Computed values

Within PBEsol, a Ge atom occupying a Nb lattice site (GeNb) in hexagonal NbAu$_{2}$ (P6/mmm, no. 191) (1 out of 9) is found to have a DOS within ~0.4 eV of E$_{F}$ of 0.449 states/eV per atom. Y2Pd12BiSb (I4/mmm) was studied in r2SCAN, where its DOS within ~0.4 eV of E$_{F}$ equals 0.423 states/eV per atom and its mixing energy relative to YPd$_{6}$Sb and YPd$_{6}$Bi in the P4/mmm structure equals 0.044 meV atom⁻¹.